Simulation summary

crystal	symmetry	system	theory	remark	result	expt.
hexagonal Ta$_2$Hf$_2$MoP$_5$	P-6m2, no. 187	-	r²SCAN	-	density ρ 9.812 g/cm³; mean NN distance 2.534 Å; lattice constant a 3.372 Å; unit cell dimension c 16.67 Å; mean distance d$_{avg}$ of the 6 nearest atoms from the Hf site 2.631 Å	-
tetragonal Ba$_2$ScAgO$_4$	P4/mmm, no. 123	-	r2SCAN0	-	calculated energy band gap 4.07 eV	-
tetragonal AuBiF$_4$	I4$_1$/amd, no. 141	-	r²SCAN	-	electron effective mass m* 1.92 m0	-
tetragonal Ta$_5$Pd$_2$	I4/mmm, no. 139	+0.8% (001) biaxial strain	EAM (force field)	-	volume per atom 17.6 Å³/atom	-
Mn2CoIn	P4mm	-	HSE	doubtful: it relaxed to a cell whose proportions differ from the given one's by over 8%	E$_{form}$ -0.02 eV atom⁻¹	-
cubic K$_3$VSe$_4$	I-43m, no. 217	-	GGA-PBEsol	-	calculated energy band gap 1.03 eV	-
AlAs	-	-	LC-ωPBE	-	calculated energy band gap 6.25 eV	band gap = 2.2 eV (298 K)
cubic CdSiF$_6$	Fm-3m, no. 225	-	AM05	-	electron effective mass m* 0.55 m0	-
orthorhombic NiZnSi	Pmmm, no. 47	-	DFT-LDA	-	calculated energy band gap 0.00 eV	-
cubic MgSc$_3$O	Pm-3m, no. 221	+3% shear, axes [110] and [001]	SevenNet-l3i5 (machine-learned potential)	without LO-TO splitting	ω$_{max}$(Γ) 305 1/cm	-
double perovskite Ba2CdWO6	Fm-3m	-	r2SCANh	-	calculated energy band gap 4.33 eV	-
monoclinic Ag$_2$In$_2$SeS$_3$	C2, no. 5	+0.5% (001) biaxial strain	r²SCAN	without LO-TO splitting	ω$_{max}$(Γ) 316 1/cm	-
In2Ga2S3Se	Cm	+3% biaxial strain in the (100) plane	HSE06+D3(BJ)	-	volume per atom 24.8 Å³/atom	-
trigonal HfTi$_2$GeC$_4$	P3m1, no. 156	-	HSE	doubtful: it includes the strain energy of another functional's geometry	E$_{form}$ -0.13 eV atom⁻¹	-
Sr2PtO4	Cmmm	on the lattice of Ca2PtO4	HSE	-	mean NN distance 2.121 Å; mean distance d$_{avg}$ of the 6 nearest atoms from the Sr site 2.357 Å	-
tetragonal WPt$_2$Ni	I4/mmm, no. 139	-	SevenNet-l3i5 (machine-learned potential)	-	E$_{form}$ -0.34 eV atom⁻¹	-
rhombohedral InFeB$_2$O$_6$	R-3, no. 148	-	HSE	not the ground state	magnetic moment per atom 0.50 Bohr magnetons per atom	-
SnGe3	P-4m2	+1% biaxial strain in the (001) plane, other dimensions held	r²SCAN	-	density of states N(E) averaged over approximately E$_F$ ± 0.2 eV 0.039 states/eV per atom; elastic strain energy 1.919 meV/atom; average in-plane stress (σ$_{xx}$ + σ$_{yy}$)/2 (tensile > 0) 1.348 GPa	-
triclinic ZrAuCl$_6$	P-1, no. 2	-2% (010) biaxial strain	rVV10	-	volume per atom 24.8 Å³/atom	-
WMoO6	R3m	at 6 GPa	HSE	-	relative volume variation -3.772 %	-
orthorhombic PdPtSe$_2$	Pmmm, no. 47	-	r²SCAN	-	E$_{form}$ -0.37 eV atom⁻¹	-
tetragonal MgSc$_2$Ru	P4/mmm, no. 123	with the lattice vectors of MgSc$_2$Zr	SCAN	-	density of states N(E) averaged over approximately E$_F$ ± 0.2 eV 0.481 states/eV per atom; ⟨v$_F$⟩ 4.921 10⁵ m/s	-
monoclinic GeSnSSe	Cm, no. 8	-	GGA-PBEsol	-	calculated lowest direct band-gap energy E$_{dir}$ 0.613 eV	-
tetragonal MnGaGe	P4/nmm, no. 129	-1.2% (100) biaxial strain	rVV10	-	density of states N(E) averaged over approximately E$_F$ ± 0.2 eV 0.645 states/eV per atom; spin polarization near the Fermi level -29.50 %; max. atomic spin moment m$_s$ 1.926 μ_B	unstrained MnGaGe (Cu2Sb type, P4/nmm): ordered moment = 1.66 μB (for Mn, M(I) site)
La3NbO7	Cmcm	-	r²SCAN	-	frequency of the lowest Γ-point optical mode (negative values denote imaginary frequencies) -51.13 1/cm; orientationally averaged electronic relative permittivity ε$_r$,∞ 4.677; polarization-averaged long-wavelength refractive index 2.163	-
cubic AlNbO$_4$	F-43m, no. 216	-	r²SCAN	without LO-TO splitting	ω$_{max}$(Γ) 1049 1/cm	-
tetragonal WGe$_2$	I4/mmm, no. 139	uniaxial strain ∥ [100]: +1.5%, transverse dimensions constant	r²SCAN	without LO-TO splitting	ω$_{max}$(Γ) 269 1/cm	-
trigonal SrAl$_2$Ge$_2$O$_8$	P-3, no. 147	-	rigid-ion Morse (force field)	-	G$_{Hill}$ 37.02 GPa; VRH-averaged elastic modulus E 96.16 GPa; single-crystal elastic constant C11 148.5 GPa; single-crystal elastic constant C12 70.10 GPa; single-crystal elastic constant C13 41.27 GPa; single-crystal elastic constant C33 123.6 GPa	-
trigonal Ga$_4$P$_2$AsSb	P3m1, no. 156	under uniaxial strain of -1% in the [1-100] direction	r²SCAN	-	volume per atom 22.8 Å³/atom	-
orthorhombic MgScZr$_2$	Pmm2, no. 25	-	SevenNet-l3i5 (machine-learned potential)	-	frequency of the lowest Γ-point optical mode (negative values denote imaginary frequencies) 82.52 1/cm	-
triclinic GaB$_4$As$_3$PSb	P1, no. 1	-	r2SCAN+rVV10+SOC	-	volume per atom 15.5 Å³/atom	-
AlSb3Nb4O16	P1	-	r²SCAN	doubtful	hole effective mass m$_h$* harmonically averaged over directions 3.398 m0	-